compound; symmetry; system; theory; remark; result
ordered Mn2CoSi0.25Ge0.75; #215; -; PET-OMat-S (machine-learned potential); -; ΔHf -0.2 eV atom⁻¹
HfNb2Si2(100) surface; #127; 13.6 Å thick; HISS+SOC; doubtful: it includes the strain energy of another functional's geometry; surface formation energy 3.0 J m⁻²
LaNi2GeSb; #129; -; TM; -; N(E) within ~0.2 eV of EF 0.480 states/eV per atom
Sr9In3O2; #164; In_i^{0}, 28-atom host supercell; WC; -; N(E) within ~0.4 eV of EF 0.865 states/eV per atom
YScGa; #129; -; PBEsol; -; N(E) within ~0.4 eV of EF 1.267 states/eV per atom
Pt3Te2Se; #155; -; PBEsol; doubtful: the cell and its end members may not have kept one structure; mixing energy relative to PtTe and PtSe in the P63/mmc structure 5.079 meV per atom
NaCl-type plutonium monotelluride(110) surface; -; 8.7 Å thick; PBEsol+SOC; -; WF 3.2 eV
CrMo3C2N2; P3m1; (11-20) surface, 5.6 Å film; r²SCAN; doubtful; maximum site-projected spin moment 1.969 μB
AgP2F12; -; As_P in a sheet, site fraction 1/6; MS-PBEl; -; WF 9.5 eV
MnFeCoPd; P4mm; (110) surface, 3.8 Å film; HSE06; doubtful; WF 4.5 eV
BaCaSb(100) surface; #129; 12.3 Å thick; r²SCAN; -; "mean nearest-neighbour (NN) spacing 3.295 Å; film thickness (nucleus to nucleus) 11.41 Å; min. internuclear distance 3.133 Å"
YCu4Ga6; #187; Al_Ga (12-fold site), site fraction 1/18; LDA; -; N(E) within ~0.4 eV of EF 0.322 states/eV per atom
Nb10Se3O; Amm2; -; r²SCAN+rVV10; doubtful: it includes the strain energy of another functional's geometry; mixing energy relative to Nb5O2 and Nb5Se2 in the I4/mmm structure 60.72 meV per atom
HfSnS2Te2; #10; isolated sheet, layer count 2; LDA+SOC; -; N(E) within ~0.2 eV of EF 0.195 states/eV per atom
V2SiO5; #141; Al_Si, site fraction 1/4; r²SCAN; -; "total spin magnetic moment of the cell 15 μB; maximum site-projected spin moment 1.568 μB"
TaRuO4(100) surface; #109; 10.2 Å thick; LDA; -; computed electronic band gap 0.0 eV